Calculated properties

When the reaction Co(tmeda)Cl2(g) + 3 AlH(CH3)2(g) → CoAl(s) + 2 AlH(CH3)Cl(g) + 4 C2H4(g) + 2 HCN(g) + 11/2 H2(g) (tmeda: tetramethylethylenediamine) is calculated with rev-vdW-DF2 (remark: this method missed its lab check, putting depositions too far uphill), the electronic reaction energy is 4.05 eV, the reaction free energy with each gas at 1 bar (200 °C) is -3.26 eV, the reaction free energy with each gas at 1 bar (300 °C) is -4.51 eV and the reaction free energy with each gas at 1 bar (400 °C) is -5.77 eV.

When the reaction Mo((CH3)3CN)2(N(CH3)2)2(g) + 3 SiH2I2(g) → MoSi2(s) + 2 (CH3)3CNH2(g) + 2 CH3NCH2(g) + SiI2(g) + 4 HI(g) is calculated with RPBE//rev-vdW-DF2 (remark: this method missed its lab check, putting depositions too far uphill), the electronic reaction energy is 2.56 eV, the reaction free energy with each gas at 1 bar (200 °C) is -0.89 eV, the reaction free energy with each gas at 1 bar (300 °C) is -1.57 eV and the reaction free energy with each gas at 1 bar (400 °C) is -2.24 eV.

When the reaction Ni(acac)2(g) + 8 O2(g) → Ni(s) + 10 CO2(g) + 7 H2(g) (acac: acetylacetonate) is calculated with RPBE//rev-vdW-DF2 (remark: this method missed its lab check, putting depositions too far uphill), the electronic reaction energy is -30.44 eV, the reaction free energy with each gas at 1 bar (200 °C) is -36.13 eV, the reaction free energy with each gas at 1 bar (300 °C) is -37.08 eV and the reaction free energy with each gas at 1 bar (400 °C) is -38.04 eV.

We ran r2SCAN+rVV10//rev-vdW-DF2 on the reaction 1/2 [Cu(Me-amd)]2(g) + 2 [AlH(CH3)2]2(g) → CuAl(s) + Al(Me-amd)(CH3)2(g) + 2 Al(CH3)3(g) + 2 H2(g) (Me-amd: N,N'-dimethylacetamidinate) (remark: this method missed its lab check, putting depositions too far uphill) and found that its electronic reaction energy is -1.22 eV, its reaction free energy with each gas at 1 bar (200 °C) is -3.10 eV, its reaction free energy with each gas at 1 bar (300 °C) is -3.46 eV and its reaction free energy with each gas at 1 bar (400 °C) is -3.82 eV.

We ran RPBE//rev-vdW-DF2 on the reaction Sc(Me-amd)3(g) + 13/2 Si2Cl6(g) → ScSi(s) + 12 SiCl2(g) + 3 C2H2(g) + 6 HCN(g) + 15 HCl(g) (Me-amd: N,N'-dimethylacetamidinate) (remark: this method missed its lab check, putting depositions too far uphill) and found that its electronic reaction energy is 43.35 eV, its reaction free energy with each gas at 1 bar (200 °C) is 19.16 eV, its reaction free energy with each gas at 1 bar (300 °C) is 14.77 eV and its reaction free energy with each gas at 1 bar (400 °C) is 10.40 eV.

We ran r2SCAN+rVV10//rev-vdW-DF2 on the reaction Ru(EtCp)(dmpd)(g) + 25 H2O(g) → Ru(s) + 11 CO2(g) + 3 CO(g) + 35 H2(g) (dmpd: 2,4-dimethylpentadienyl) (remark: this method missed its lab check, putting depositions too far uphill) and found that its electronic reaction energy is 18.99 eV, its reaction free energy with each gas at 1 bar (200 °C) is 0.22 eV, its reaction free energy with each gas at 1 bar (300 °C) is -2.36 eV and its reaction free energy with each gas at 1 bar (400 °C) is -5.03 eV.

We ran rev-vdW-DF2 on the reaction Cu(hfac)(vtms)(g) + 1/2 CH3CH(CH3)OH(g) → Cu(s) + Hhfac(g) + vtms(g) + 1/2 CH3C(CH3)O(g) (Hhfac: hexafluoroacetylacetone (enol), hfac: hexafluoroacetylacetonate, vtms: vinyltrimethylsilane, SiC5H12) (remark: this method missed its lab check, putting depositions too far uphill) and found that its electronic reaction energy is 0.34 eV, its reaction free energy with each gas at 1 bar (200 °C) is -0.65 eV, its reaction free energy with each gas at 1 bar (300 °C) is -0.84 eV and its reaction free energy with each gas at 1 bar (400 °C) is -1.02 eV.

We ran r2SCAN+rVV10//rev-vdW-DF2 on the reaction RuH2(PF3)4(g) + AlH(CH3)2(g) → RuAl(s) + 4 PF3(g) + 1/2 H2(g) + 2 CH4(g) (remark: this method missed its lab check, putting depositions too far uphill) and found that its electronic reaction energy is -0.17 eV, its reaction free energy with each gas at 1 bar (200 °C) is -3.15 eV, its reaction free energy with each gas at 1 bar (300 °C) is -3.75 eV and its reaction free energy with each gas at 1 bar (400 °C) is -4.33 eV.